First-principles data

1. In on Si's site near the interface of amorphous SiO2 on amorphous InGaZnO4, 2.1 Å into the amorphous SiO2 from interface 1, at a site bonded to 4 O: DFT-r2SCAN (remark: one site in one model; includes a wider rearrangement of the stack; involves a charge at which the stack's own anions bond to each other; not converged with the cell's size; its depth differs with its charge; the same calculation in HSE06 missed its lab check) transition level above valence band of amorphous InGaZnO4 (+1/-1) 0.50 eV